DFT results

monoclinic Ti$_2$Sm$_3$NaSb$_2$O$_{14}$ in C2/m, #12 / r2SCAN (remark: 4f levels left out) / E above hull: 0.0 meV atom⁻¹ / mass density: 6.29 g cm⁻³ / ΔH$_f$ (incl. SOC): -2.929 eV/atom
Cs2KCo(CN)6 in P21/c / r2SCAN / DOS effective mass m$_d$* of the conduction band: 22 m_0 / N$_c$ at room temperature: 2.5e+21 cm⁻³ / energy separation to the next conduction band: 0.00 eV / effective hole mass: 46 m_0 / hole DOS mass m$_{dh}$: 26 m_0 / effective density of states in the valence band at room temperature: 3.3e+21 cm⁻³
monoclinic C$_4$H$_8$N$_4$ in P2$_1$/c, #14 / HSE06 / calculated minimum vertical gap between the valence and conduction bands: 6.30 eV / calculated E$_g$^SOC: 6.30 eV
garnet-type calcium scandium germanate / r2SCAN / average Bader charge of Ca: 1.63 e / average Bader charge of Sc: 2.14 e / average Bader charge of Ge: 2.44 e / average Bader charge of O: -1.37 e
monoclinic U$_3$HgCs$_2$S$_8$ in Cm, #8 / r²SCAN+rVV10 / occupied U 5f band centre relative to E$_F$: -1.33 eV / 3p-projected electron count per S site in the occupied bands: 4.5 / occupied S 3p band centre relative to E$_F$: -2.63 eV
Hf6Si2B in P-62m / r2SCAN / avg. Im ε$_{inter}$ for λ from 800 to 2500 nm: 24
orthorhombic Zr$_4$AsP$_2$ in Cmcm, #63 / r2SCAN / plasma energy: 2.67 eV / rms Fermi velocity ⟨v_F²⟩^(1/2): 3.01 ×10⁵ m/s / ρλ: 23.4 ×10⁻¹⁶ Ω m² / min. plasma freq.: 2.26 eV / maximum plasma frequency: 3.26 eV / ρ × λ (best axis): 18.2 ×10⁻¹⁶ Ω m²
hexagonal Ag$_2$Mg$_3$La in P6/mmm, #191 / r2SCAN / plasma energy: 3.49 eV / rms Fermi velocity ⟨v_F²⟩^(1/2): 4.10 ×10⁵ m/s / ρλ: 18.4 ×10⁻¹⁶ Ω m² / min. plasma freq.: 2.48 eV / maximum plasma frequency: 4.92 eV / ρ × λ (best axis): 9.58 ×10⁻¹⁶ Ω m²